* 3R-MoSSe, 2D slab, 1L: r2SCAN+rVV10 (remark: doubtful) electron affinity 4.4 eV
* Na4ZnCdS4 (001) [I222, no. 23], 10.9-Å-thick slab: HSE06@PBE calculated smallest direct gap 3.141 eV